Simulation summary

According to HSE06-D3(BJ)//r2SCAN+rVV10, the reaction O-H* + Ti(NMe2)4 → O-Ti(NMe2)3* + HNMe2 (first ligand exchange) on anatase TiO2(001) with a terminal hydroxyl coverage of 4.7 OH/nm² (surface supercell of 1.28 nm²) (remark: not checked against measurements) has an energy of reaction between isolated reactants and isolated products of -1.46 eV, a best-site reaction energy including product desorption, from separated reactants to separated products (best of the sites found) of -1.77 eV, a reaction energy from separated reactants to adsorbed products, before desorption of -2.00 eV and a desorption energy of the gas-phase product of 0.54 eV.
At the optB88-vdW//rev-vdW-DF2 level, the reaction chain-C6* → 2 CCC* on Ir(211) (chain-C6: a chain of bare carbon atoms) (remark: not checked against measurements) shows a reaction energy E_rxn, non-interacting separate adsorbates of -0.38 eV.